PBEsol run on MnNiCl4 (P4/nbm) finished: V/N = 19.1 Å^3/atom